Formula & Symmetry & Case & Functional & Remark & Directionally averaged hole effective mass (harmonic mean) [mₑ] \\
\hline
CdAl2S4 & No. 5 & - & DFT-r2SCAN & doubtful & 2.055 \\
Ga3Al3As2P4 & No. 8 & - & AM05 & - & 0.233 \\
Bi4Sn3GeO14 & No. 166 & - & DFT-PBE & - & 2.491 \\
Ta2AsPO10 & No. 5 & - & DFT-PBEsol & doubtful & 4.411 \\
MnAsPO6 & No. 149 & - & DFT-PBEsol & doubtful & 1.258 \\
InAl2PAs2 & No. 119 & - & DFT (LDA) & - & 0.190 \\
ZnCdGeSiO6 & No. 146 & - & DFT-PBE & doubtful & 2.510 \\
PbBi2Te4 & - & 2D form & DFT-PBEsol & - & 0.246 \\